DFT results

r2SCAN predicts that C at the Rh(111)/β-Si3N4(0001) coincidence interface (one solute per 1.56 nm² of interface, lattice-matched at 25:3 surface cells with a 30° twist, mismatch strain of 2% and 2% taken up by Si3N4) (remark: not checked against measurements; an idealized interface, with no sites tried inside the Si3N4; the host has moments that may be an artifact; the fracture surfaces are metastable; includes a transfer of charge that parted faces wouldn't have) has an energy to move a solute from an interstitial site in bulk Rh to the Si3N4 fracture surface (negative if bound) of 0.29 eV.